DFT results

Formula & Symmetry & System & Method & Remark & Formation energy [eV] \\
\hline
Cs$_2$SnCl$_6$ (cesium hexachlorostannate) & #164 & neutral Cs$_{\mathrm{i}}$, 27-atom cell, from the pure elements & PET-OMat-S (machine-learned potential) & - & -1.3 \\
Pb$_7$Se$_6$Te & #166 & neutral V$_{\mathrm{Pb}}$ (site 1 of 4), 42-atom cell, from the pure elements & r2SCAN & - & 2.3 \\
CsHgAlF$_6$ & #149 & neutral Cs$_{\mathrm{i}}$, 27-atom cell, from the pure elements & r2SCAN & - & -2.1 \\
Rb$_2$PdF$_3$Br & #38 & neutral V$_{\mathrm{Rb}}$, 28-atom cell, from the pure elements & SevenNet-l3i5 (machine-learned potential) & - & 3.5 \\
Y$_8$GeSe$_3$S$_3$ & #166 & neutral V$_{\mathrm{S}}$, 30-atom cell, from the pure elements & r2SCAN & - & 5.0 \\
BaYAgS$_2$Se & #63 & neutral V$_{\mathrm{Se}}$, 36-atom cell, from the pure elements & HSE06 & doubtful: it includes the strain energy of another functional's geometry & 2.6 \\
NaIn$_2$GaI$_4$ & #10 & neutral Na$_{\mathrm{Ga}}$, 32-atom cell, from the pure elements & r2SCAN & - & -2.3 \\
CsK$_2$CdF$_5$ & #71 & neutral K$_{\mathrm{Cs}}$, 36-atom cell, from the pure elements & r²SCAN+D3(BJ)-ATM & - & 0.3 \\
Sc$_2$Ag$_3$ & #139 & neutral Sc$_{\mathrm{Ag}}$ (next to 6 Ag and 8 Sc), 25-atom cell, Sc-rich & PBEsol & - & 0.6 \\
La$_2$Ir$_3$AgGa$_4$ & #115 & neutral Ir$_{\mathrm{i}}$, 30-atom cell, from the pure elements & r²SCAN+SOC & doubtful: it includes the strain energy of another functional's geometry & 0.8 \\
Ga$_2$Al$_2$P$_3$As & #35 & neutral P$_{\mathrm{As}}$, 32-atom cell, from the pure elements & SCAN & doubtful: it includes the strain energy of another functional's geometry & -0.3 \\
BaZn$_3$Ga & #107 & neutral Zn$_{\mathrm{i}}$, 25-atom cell, from the pure elements & PBEsol & - & 0.9 \\
SrCa$_2$Al & #123 & neutral V$_{\mathrm{Al}}$, 32-atom cell, from the pure elements & r2SCAN & - & 0.6 \\
MnPd$_2$Ga & #123 & neutral V$_{\mathrm{Ga}}$, 32-atom cell, from the pure elements & PBEsol & - & 2.0 \\
Ca$_2$Cu$_3$ZnGa$_4$ & #115 & neutral Ga$_{\mathrm{Cu}}$ (5-fold site), 30-atom cell, from the pure elements & MACE-MPA-0 (machine-learned potential) & - & -0.2 \\
Sc4In2O & I4/mmm & neutral In-on-Sc antisite (10-fold site), 35-atom cell, from the pure elements & r²SCAN+D3(BJ) & - & 1.1 \\
NbCo$_4$Ni & #216 & neutral Nb$_{\mathrm{Co}}$, 24-atom cell, from the pure elements & r²SCAN+rVV10 & - & 1.1 \\
LaPtAlO$_6$ & #149 & neutral Al$_{\mathrm{i}}$, 27-atom cell, from the pure elements & PBEsol & - & -7.8 \\
ScZr$_9$In$_2$ & #123 & neutral V$_{\mathrm{Zr}}$ (site 3 of 4), 24-atom cell, from the pure elements & AM05 & doubtful: it includes the strain energy of another functional's geometry & 2.1 \\
Zr3RhGa5 & P31m & neutral Zr vacancy, 27-atom cell, from the pure elements & r²SCAN+SOC & doubtful: it includes the strain energy of another functional's geometry & 2.5 \\
SrRh$_6$GeAs$_3$ & #187 & neutral As$_{\mathrm{Rh}}$ (12-fold site), 33-atom cell, from the pure elements & revTPSS & doubtful: it includes the strain energy of another functional's geometry & 1.9 \\
Ge$_6$SSe$_3$Te$_2$ & #1 & neutral V$_{\mathrm{Te}}$ (site 1 of 2), 36-atom cell, from the pure elements & LDA & doubtful: it includes the strain energy of another functional's geometry & 2.3 \\
PtCu$_6$ & #148 & neutral V$_{\mathrm{Cu}}$, 28-atom cell, Cu-rich & MACE-MPA-0 (machine-learned potential) & - & 1.1 \\
KTlAu$_2$Te$_2$ & #164 & neutral V$_{\mathrm{Tl}}$, 24-atom cell, from the pure elements & PBEsol & - & 0.7 \\